DFT results

Formula & Theory & Result \\
\hline
AuIn2 (C1) at In richness 0.15 & PBE surface energies in the Wulff construction & percentage of {100} facets 0.000 %; area fraction of the dominant facets 41.5 % \\
ZrN (B1) with N richness of 0.2 & PBE (five facets) & percentage of {100} facets 100 %; average WF 2.32 eV; mean surface stress τ 3.65 N/m \\
L1_2-Al3Sc (Sc richness = 0.56) & PBE surface energies in the Wulff construction & percentage of {100} facets 31.7 %; area fraction of the dominant facets 53.4 % \\
RuAl (B2) with Al richness of 0.95 & PBE surface energies in the Wulff construction & percentage of {100} facets 90.5 % \\
L1_2-Pd3Y (Y richness = 0.36) & PBE surface energies in the Wulff construction & percentage of {100} facets 22.2 % \\